Q: What does r2SCAN give for LaZnSi (Pmmm)?
A: The states at the Fermi level per eV per atom of its element (La 5d) is 1.16, the states at the Fermi level per eV per atom of its element (La 4f) is 0.070, the states at the Fermi level per eV per atom of its element (Zn 3d) is 0.016 and the states at the Fermi level per eV per atom of its element (Si 3p) is 0.12.

Task: estimate the r2SCAN result for MgGaSn₂ (Cmmm).
Answer: states at the Fermi level per eV per atom of its element (Ga 4s) 0.12, states at the Fermi level per eV per atom of its element (Ga 4p) 0.26, states at the Fermi level per eV per atom of its element (Sn 5s) 0.083 and states at the Fermi level per eV per atom of its element (Sn 5p) 0.42

Task: estimate the r2SCAN result for C15 LaMg₂ (Fd3̄m).
Answer: states at the Fermi level per eV per atom of its element (La 5d) 1.42 and states at the Fermi level per eV per atom of its element (La 4f) 0.12

Q: What does r2SCAN give for LaNiZnSn₂ (P4/nmm)?
A: The states at the Fermi level per eV per atom of its element (La 5d) is 0.47, the states at the Fermi level per eV per atom of its element (La 4f) is 0.10, the states at the Fermi level per eV per atom of its element (Ni 3d) is 0.44, the states at the Fermi level per eV per atom of its element (Zn 3d) is 0.009, the states at the Fermi level per eV per atom of its element (Sn 5s) is 0.032 and the states at the Fermi level per eV per atom of its element (Sn 5p) is 0.28.

Task: estimate the r2SCAN result for La₂AgAl₃ (P6₃/mmc).
Answer: states at the Fermi level per eV per atom of its element (La 5d) 0.80, states at the Fermi level per eV per atom of its element (La 4f) 0.086, states at the Fermi level per eV per atom of its element (Ag 4d) 0.079 and states at the Fermi level per eV per atom of its element (Al 3p) 0.29

Q: What does r2SCAN give for Mn2ZnN (Cmcm)?
A: The states at the Fermi level per eV per atom of its element (Mn 3d) is 0.28, the states at the Fermi level per eV per atom of its element (Zn 3d) is 0.006 and the states at the Fermi level per eV per atom of its element (N 2p) is 0.079.

Task: estimate the r²SCAN+rVV10 result for BaSr₂Ir (Cm).
Answer: states at the Fermi level per eV per atom of its element (Ba 5d) 0.48, states at the Fermi level per eV per atom of its element (Sr 4d) 0.44 and states at the Fermi level per eV per atom of its element (Ir 5d) 0.14

Task: estimate the r2SCAN result for NbAuGa (P2₁/m).
Answer: states at the Fermi level per eV per atom of its element (Nb 4d) 0.55, states at the Fermi level per eV per atom of its element (Au 5d) 0.096, states at the Fermi level per eV per atom of its element (Ga 4s) 0.037 and states at the Fermi level per eV per atom of its element (Ga 4p) 0.25

Q: What does r2SCAN give for MoCr2PtN (P4/mmm)?
A: The states at the Fermi level per eV per atom of its element (Mo 4d) is 1.24, the states at the Fermi level per eV per atom of its element (Cr 3d) is 0.54, the states at the Fermi level per eV per atom of its element (Pt 5d) is 0.36 and the states at the Fermi level per eV per atom of its element (N 2p) is 0.11.

Q: What does r2SCAN give for Ni₄PdPt₃ (P4/mmm)?
A: The states at the Fermi level per eV per atom of its element (Ni 3d) is 1.12, the states at the Fermi level per eV per atom of its element (Pd 4d) is 0.43 and the states at the Fermi level per eV per atom of its element (Pt 5d) is 0.49.

Q: What does r2SCAN give for MnPdPt₂ (I4/mmm)?
A: The states at the Fermi level per eV per atom of its element (Mn 3d) is 0.36, the states at the Fermi level per eV per atom of its element (Pd 4d) is 1.28 and the states at the Fermi level per eV per atom of its element (Pt 5d) is 1.08.

Task: estimate the r2SCAN result for LaYSc₂S₄ (P2/m).
Answer: states at the Fermi level per eV per atom of its element (La 5d) 0.66, states at the Fermi level per eV per atom of its element (La 4f) 0.20, states at the Fermi level per eV per atom of its element (Y 4d) 0.73, states at the Fermi level per eV per atom of its element (Sc 3d) 0.91 and states at the Fermi level per eV per atom of its element (S 3p) 0.068